DFT results

At the vdW-DF-cx level, zinc(II) oxide in P3m1 shows a calculated E_gap of 0.88 eV. Measurements on ZnO (wurtzite, P63mc) find a band gap of 3.2 eV.

At the DSH+SOC level, NaAgHgGeSSe₃ in P1 (biaxial ε∥ = +1%, (010) plane) shows a calculated E_gap of 1.52 eV.

At the r²SCAN level, NbCuCo₄ in F4̄3m shows a calculated E_gap of 0.00 eV.

At the GW (G0W0@r2SCAN) level, Sr₂H₄SeS₃ in Cm (-3% axial strain along [001] at fixed cross-section) shows a calculated E_gap of 5.41 eV.

At the OFR2 level, LaPdGe2Si in I4mm shows a calculated E_gap of 0.00 eV.

At the r²SCAN level, NaAg₄Cl₅ in I4/mmm (+0.75% uniaxial strain parallel to [001]) shows a calculated E_gap of 1.68 eV.

At the HSE12s level, Zr₇Au in P4/mmm shows a calculated E_gap of 0.00 eV.

According to GGA-PBEsol, cubic trivanadium silicide (-0.8% uniaxial strain parallel to [111]) has a calculated E_gap of 0.00 eV. Measurements on unstrained V3Si (Pm-3n) find a band gap of 0 eV (a metal, no gap).

According to HSE03, Cs₂CdHgSb₂ in P6̄m2 has a calculated E_gap of 0.00 eV.

At the r2SCAN+rVV10 level, CoNiCuAl₃ in Amm2 shows a calculated E_gap of 0.00 eV.

At the evGW0@r2SCAN level, cubic scandium trifluoride shows a calculated E_gap of 12.43 eV.

At the HSE12 level, TaNbWMo3 in Pm (on the lattice of TaNbWRu3) shows a calculated E_gap of 0.00 eV.